DFT-PBEsol predicts that a two-dimensional (2D) nanosheet of NbWSe3S (biaxially strained in plane by +1.6%) has an electron work function of 5.57 eV. DFT-PBE gives a sheet of VSnS4 an electron work function of 5.92 eV.